Computed values

With scalar-relativistic ωB97M-V, we obtain for an isolated neutral As–Cs atom pair (collision: head-on, energy: CM frame, electronic state: lowest found) (remark: not checked against measurements) an apsis of the collision at 1000 eV of 0.675 Å and an apsis of the collision at 3000 eV of 0.4749 Å.
Calculations on an isolated pair of neutral Mn and Ta atoms (lowest electronic state found, head-on collision, by centre-of-mass energy) with scalar-relativistic ωB97M-V (remark: not checked against measurements) yield an apsis of the collision at 300 eV of 0.835 Å, an apsis of the collision at 1000 eV of 0.631 Å and an apsis of the collision at 3000 eV of 0.4564 Å.
Calculations on an isolated neutral He–W atom pair (collision: head-on, energy: CM frame, electronic state: lowest found) with scalar-relativistic LDA (remark: not checked against measurements; lacks spin-orbit coupling, which matters here) yield an apsis of the collision at 1 eV of 1.677 Å, an apsis of the collision at 3 eV of 1.385 Å, an apsis of the collision at 10 eV of 1.141 Å, an apsis of the collision at 30 eV of 0.909 Å and an apsis of the collision at 100 eV of 0.663 Å.
With scalar-relativistic PBE0, we obtain for an isolated neutral Zn–Kr atom pair (collision: head-on, energy: CM frame, electronic state: lowest found) (remark: not checked against measurements) an apsis of the collision at 1000 eV of 0.596 Å and an apsis of the collision at 3000 eV of 0.4138 Å.